formula; space group; method; magnetization M [Bohr magnetons per atom]
RhPd2Ni; Pmm2; PBEsol; 0.4